According to r2SCAN, a substitutional bismuth impurity at the germanium site (site 2 of 7) in Ge₇SSe₃Te₃ (No. 8) (on 1 of 28 sublattice sites) has a length of lattice vector a of 7.771 Å, a unit-cell parameter b of 4.051 Å, a cell parameter along the c axis of 23.13 Å, an average nearest-neighbor distance at the 6-coordinate dopant site of 3.099 Å and a lattice volume change on a per-atom basis of 1.256 %.